DFT results

Task: estimate the r²SCAN result for a neutral Au vacancy (V_Au) in AgAl2AuO4 (P-6m2) (32-atom cell).
Answer: mean radial shift ⟨Δr⟩ of the defect's first neighbours (negative if inward) 0.014 Å and largest displacement of a host atom 0.067 Å

Q: What does GGA-PBEsol give for the (100) Ge2Sc surface (Cmcm) (5.8 Å film)?
A: The WF is 4.05 eV.

Task: estimate the r²SCAN result for a neutral Ge-on-Nb antisite (Ge_Nb) (6-fold site) in Ge2Nb3 (P4/mbm) (30-atom cell).
Answer: mean radial shift ⟨Δr⟩ of the defect's first neighbours (negative if inward) -0.022 Å and largest displacement of a host atom 0.097 Å

Task: estimate the r2SCAN+SOC result for Hf substituting for Ti (13-fold site) in Ti4MnCu (P4/mmm) (1 in 16).
Answer: near-Fermi-level density of states (DOS, window half-width ≈ 0.4 eV) 1.249 states/eV per atom

Task: estimate the GGA-PBEsol result for A15 Nb3Sn (Pm-3n).
Answer: near-Fermi-level density of states (DOS, window half-width ≈ 0.4 eV) 1.156 states/eV per atom

Task: estimate the GGA-PBEsol result for a neutral Sc-on-Hf antisite (Sc_Hf) in Hf2N6Sc3Zr (C2/m) (36-atom cell, from the pure elements).
Answer: defect formation enthalpy ΔHf -0.44 eV

Task: estimate the optB88-vdW result for Sn substituting for Ti in TiPd2 (I4/mmm) (1 in 9) (remark: doubtful: it includes the strain energy of another functional's geometry).
Answer: substitutional energy 1.11 eV

Q: What does r²SCAN give for Pd substituting for Rh (Pd_Rh) in Ir4Nb5Rh (P4/mmm) (1 in 4)?
A: The cell length a is 2.858 Å, the unit-cell parameter c is 19.36 Å, the mean dopant–neighbour distance over the 12 closest atoms is 2.833 Å and the change in average atomic volume is 0.153 %.